First-principles data

Crystal & System & Theory & Remark & Result \\
\hline
amorphous MoO$_3$ surface bearing 4.1 OH groups per square nanometer, a model of the native oxide on Mo metal & reaction O-H* + HfI4 → O-HfI3* + HI, 1.46 nm² supercell & HSE06-D3(BJ)//r2SCAN+rVV10 & r2SCAN+rVV10 missed its lab check on barriers; one patch of a glass that a learned potential made & apparent barrier (transition state vs. separated reactants) -0.94 eV \\
amorphous SiO2 with 4.1 OH per nm² & reaction [C4H10O3P]* + Ru(dmbd)(CO)3 → [C4H10O3P]Ru(dmbd)(CO)2* + CO (Ru(dmbd)(CO)3 = tricarbonyl(2,3-dimethylbutadiene)ruthenium) at a full inhibitor layer of butylphosphonic acid (bound by BuPO3H2 + OH* → PC4H10O3* + H2O; 3.4 per nm²), 1.45 nm² cell & HSE06-D3(BJ)//r2SCAN+rVV10 & not checked against measurements; an unconfirmed saddle; one patch of a glass that a learned potential made; the slab has a lower form & apparent barrier (transition state vs. separated reactants) 0.93 eV; E$_a$ from the adsorbed state 1.69 eV \\
low-k organosilicate glass (SiCOH) with a 2:3 CH3:Si ratio (Si$_{27}$C$_{18}$O$_{45}$H$_{54}$ supercell) & reaction Si-CH3 + H2S → Si-SH + CH4 of one molecule with one Si-CH3 bond, at one 1.84 Å Si–C linkage selected for a low-energy saddle point, target Si bonded to 3 O and 1 C, leaving C to 3 H and 1 Si, with Si–C–X angles of 109°, 112° and 112° & r2SCAN+rVV10 & barely checked against measurements; the glass is a bond-switching model; probably about 0.2 eV too low, to judge by coupled cluster on molecules & energy of the transition state with respect to the separated reactants (free molecule and glass) 2.02 eV; E$_{act}$ with respect to the molecule's most favorable state next to the bond 2.28 eV \\
Ru(0001) (clean surface) & reaction Ru(tmm)(CO)3 → Ru(tmm)(CO)2* + CO* (Ru(tmm)(CO)3 = tricarbonyl(trimethylenemethane)ruthenium) at a full inhibitor layer of pyridine (bound by pyridine → pyridine*; 2.5 per nm²), 1.57 nm² supercell & rev-vdW-DF2//r2SCAN+rVV10 & not checked against measurements; the inhibitors move aside, over an unknown barrier; the top may be a constrained point on the way into the layer & apparent barrier (transition state vs. separated reactants) 0.96 eV; transition-state destabilization by the inhibitor (positive if raised), inhibited minus uninhibited surface at their respective best sites 4.30 eV \\
W(110) (clean surface) & reaction MoOCl4 → MoOCl3* + Cl* at a full inhibitor layer of aniline (bound by aniline → C6H6N* + ½ H2; 2.0 per nm²), 1.48 nm² supercell & optB88-vdW//r2SCAN+rVV10 & not checked against measurements & apparent barrier (transition state vs. separated reactants) -4.45 eV; E$_a$ from the adsorbed state 0.69 eV; ΔE, separated reactants → adsorbed products -4.74 eV \\
amorphous Si$_3$N$_4$, surface groups: 4.3 NH$_2$/nm² + 4.3 NH/nm² & reaction [C5HF6O2]* + MoCl5 → Cl* + [C5HF6O2]MoCl4 at a full inhibitor layer of hexafluoroacetylacetone (enol) (bound by Hhfac + NH2* → C5HO2F6* + NH3; 1.7 per nm²), less one molecule per cell,, 1.16 nm² supercell & optB88-vdW//r2SCAN+rVV10 & not checked against measurements; a higher saddle may lie on the way; its edge-sharing tetrahedra may be unusually reactive; one patch of a glass that a learned potential made; other bonds change too; the slab has a lower form & apparent barrier (transition state vs. separated reactants) 0.73 eV; E$_a$ from the adsorbed state 2.06 eV \\
bare Cu(111) & reaction [C8H20NSi]* + HfCp(NMe2)3 → NMe2* + [C8H20NSi]Hf(C5H5)(NMe2)2* (HfCp(NMe2)3 = (cyclopentadienyl)tris(dimethylamido)hafnium) at a full inhibitor layer of butyl(dimethylamino)dimethylsilane (bound by SiMe2(nBu)(NMe2) → SiC8H20N* + ½ H2; 1.3 per nm²), 1.48 nm² cell & optB88-vdW//r2SCAN+rVV10 & not checked against measurements; a structure isn't fully relaxed; from a constrained structure, not a true saddle & apparent barrier (transition state vs. separated reactants) 1.67 eV; E$_a$ from the adsorbed state 2.82 eV \\
pristine TiN(100) & reaction [C5HF6O2]* + Ru(tmm)(CO)3 → [C5HF6O2]Ru(tmm)(CO)2* + CO (Ru(tmm)(CO)3 = tricarbonyl(trimethylenemethane)ruthenium) at a full inhibitor layer of hexafluoroacetylacetone (enol) (bound by Hhfac → C5HO2F6* + ½ H2; 2.8 per nm²), 1.78 nm² supercell & optB88-vdW//r2SCAN+rVV10 & not checked against measurements; from a constrained structure, not a true saddle & apparent barrier (transition state vs. separated reactants) 5.31 eV \\
a-Si:H (10% H, H$_{12}$Si$_{108}$ cell) & reaction Si-H + HF → Si-F + H2 of one molecule with one Si-H bond, at one 1.49 Å bond picked for a low transition state, with the attacked Si bonded to H at 1.49, H at 1.49, Si at 2.30 and Si at 2.30 Å, and the leaving H to Si at 1.49 Å, the 2nd of 2 such & r2SCAN on r2SCAN+rVV10 geometries & barely checked against measurements; a learned potential made the glass; other bonds change too; some cells of the glass have a lower form; probably about 0.2 eV too low, to judge by coupled cluster on molecules; the highest of 2 saddles & energy of the transition state with respect to the separated reactants (free molecule and glass) 1.17 eV \\
OH-terminated amorphous TiO$_2$ (4.1 OH nm⁻²) & reaction O-H* + HfCl4 → O-HfCl3* + HCl at a full inhibitor layer of acetic acid (bound by AcOH + OH* → C2H3O2* + H2O; 4.1 per nm²), less one molecule per cell,, 1.46 nm² supercell & rev-vdW-DF2//r2SCAN+rVV10 & not checked against measurements; one patch of a glass that a learned potential made & apparent barrier (transition state vs. separated reactants) -0.52 eV; E$_a$ from the adsorbed state 0.49 eV; transition-state destabilization by the inhibitor (positive if raised), inhibited minus uninhibited surface at their respective best sites 0.66 eV; ΔE, separated reactants → adsorbed products -0.68 eV; net reaction energy with reactants and products at infinite separation -0.37 eV \\
OH-terminated amorphous HfO$_2$ (6.7 OH nm⁻²) & reaction [C6H13S]* + HfCp(NMe2)3 → NMe2* + [C6H13S]Hf(C5H5)(NMe2)2 (HfCp(NMe2)3 = (cyclopentadienyl)tris(dimethylamido)hafnium) at a full inhibitor layer of hexanethiol (bound by HexSH + OH* → C6H13S* + H2O; 4.2 per nm²), 1.19 nm² supercell & r2SCAN+rVV10 & not checked against measurements; a higher saddle may lie on the way; from a constrained structure, not a true saddle; one patch of a glass that a learned potential made & apparent barrier (transition state vs. separated reactants) 2.13 eV; E$_a$ from the adsorbed state 2.83 eV \\
hydroxylated monoclinic ZrO2(-111), with 4.5 bridging OH per nm² & reaction O-H* + HfCl4 → O-HfCl3* + HCl at a full inhibitor layer of butylphosphonic acid (bound by BuPO3H2 + OH* → PC4H10O3* + H2O; 4.5 per nm²), 1.33 nm² cell & optB88-vdW//r2SCAN+rVV10 & not checked against measurements; from a constrained structure, not a true saddle; the reference layer relaxed to a lower form & apparent barrier (transition state vs. separated reactants) 3.50 eV; E$_a$ from the adsorbed state 4.77 eV; transition-state destabilization by the inhibitor (positive if raised), inhibited minus uninhibited surface at their respective best sites 5.61 eV \\
amorphous SiCN:H dielectric whose H atomic fraction is 21% (represented by Si$_{46}$N$_{32}$C$_{26}$H$_{28}$) & reaction Si-N + NH3 → Si-NH2 + H-N of one molecule with one Si-N bond, one representative 1.81 Å bond, attacked Si coordinated by 3 N and 1 C, leaving N by 3 Si at 113° and 121° to that bond & r2SCAN on r2SCAN+rVV10 geometries & barely checked against measurements; the glass is a bond-switching model; other bonds change too; this glass's gap and easiest reactions may be those of defects; probably about 0.2 eV too low, to judge by coupled cluster on molecules; the search may have missed a lower form & energy of the transition state with respect to the separated reactants (free molecule and glass) 2.70 eV; E$_{act}$ with respect to the molecule's most favorable state next to the bond 2.20 eV \\
Pt(111) (clean surface) & reaction Mo(cht)(CO)3 → C10H7MoO3* + H* (by C-H scission; Mo(cht)(CO)3 = tricarbonyl(cycloheptatriene)molybdenum), 1.07 nm² supercell & optB88-vdW//r2SCAN+rVV10 & r2SCAN+rVV10 missed its lab check on barriers; crowded by its periodic images; its electronic state is in doubt & apparent barrier (transition state vs. separated reactants) -2.21 eV \\
OH-terminated amorphous Ta$_2$O$_5$ (4.7 OH nm⁻²) & reaction MoO2Br2 → MoO2Br* + Br*, 1.27 nm² supercell & ωB97M-V//r2SCAN+rVV10 & r2SCAN+rVV10 missed its lab check on barriers; a higher saddle may lie on the way; one patch of a glass that a learned potential made; other bonds change too; the saddle may be that of another motion; the slab has a lower form & apparent barrier (transition state vs. separated reactants) -1.45 eV \\
OH-terminated amorphous Al$_2$O$_3$ (7.2 OH nm⁻²) & reaction O-[C3H9Si]* + Hf(NMe2)4 → O-Hf(NMe2)3* + [C3H9Si]NMe2 (Hf(NMe2)4 = tetrakis(dimethylamido)hafnium) at a full inhibitor layer of (dimethylamino)trimethylsilane (bound by SiMe3(NMe2) + H* → SiC3H9* + C2H7N; 2.7 per nm²), less one molecule per cell,, 1.11 nm² supercell & rev-vdW-DF2//r2SCAN+rVV10 & not checked against measurements; one patch of a glass that a learned potential made; the slab has a lower form & apparent barrier (transition state vs. separated reactants) 0.44 eV; E$_a$ from the adsorbed state 1.35 eV; ΔE, separated reactants → adsorbed products -0.49 eV; net reaction energy with reactants and products at infinite separation -0.40 eV \\
bare Mo(110) & reaction Mo(C6H6)2 → C12H11Mo* + H* (by C-H scission) at a full inhibitor layer of aniline (bound by aniline → C6H6N* + ½ H2; 2.6 per nm²), less one molecule per cell,, 1.54 nm² cell & rev-vdW-DF2//r2SCAN+rVV10 & not checked against measurements; a structure isn't fully relaxed & apparent barrier (transition state vs. separated reactants) -0.88 eV; transition-state destabilization by the inhibitor (positive if raised), inhibited minus uninhibited surface at their respective best sites 2.05 eV; ΔE, separated reactants → adsorbed products -1.88 eV \\
amorphous silicon nitride with excess silicon and 13 at.% incorporated H (SiN:H, simulated as Si$_{52}$N$_{56}$H$_{16}$) & reaction Si-H + H2O → Si-OH + H2 of one molecule with one Si-H bond, lowest-lying among such bonds considered & r2SCAN+rVV10 & barely checked against measurements; the glass is a bond-switching model; probably about 0.2 eV too low, to judge by coupled cluster on molecules & energy of the transition state with respect to the separated reactants (free molecule and glass) 0.64 eV \\
bare C54-TiSi2(001) & reaction Ru(cymene)(chd) → Ru(cymene)* + chd* (with further changes of bonds; Ru(cymene)(chd) = (1,3-cyclohexadiene)(p-cymene)ruthenium), 1.57 nm² cell & rev-vdW-DF2//r2SCAN+rVV10 & r2SCAN+rVV10 missed its lab check on barriers; a higher saddle may lie on the way; the slab has a lower form & apparent barrier (transition state vs. separated reactants) -2.14 eV \\
borophosphosilicate glass (BPSG) with 3 B and 2 P atoms per 14 Si atoms (Si$_{28}$B$_6$P$_4$O$_{75}$ cell) & reaction P-O + NH3 → P-NH2 + H-O of one molecule with one P-O bond, single site chosen for low TS energy, bond length: 1.56 Å, attacked P coordination: 4 O, leaving O coordination: 1 B + 1 P, bond angle at that O: 110° & r2SCAN+rVV10 & barely checked against measurements; the glass is a bond-switching model; other bonds change too; probably about 0.2 eV too low, to judge by coupled cluster on molecules; the highest of 2 saddles; includes a lasting rearrangement of the glass & energy of the transition state with respect to the separated reactants (free molecule and glass) 0.97 eV \\
fluorinated silica glass (SiOF) at 7 at.% F (simulated as Si$_{36}$F$_8$O$_{68}$) & reaction Si-O + H2O → Si-OH + H-O of one molecule with one Si-O bond, arithmetic mean across 3 typical bonds & r2SCAN on r2SCAN+rVV10 geometries & barely checked against measurements; the glass is a bond-switching model; probably about 0.2 eV too low, to judge by coupled cluster on molecules & energy of the transition state with respect to the separated reactants (free molecule and glass) 1.49 eV; E$_{act}$ with respect to the molecule's most favorable state next to the bond 1.54 eV \\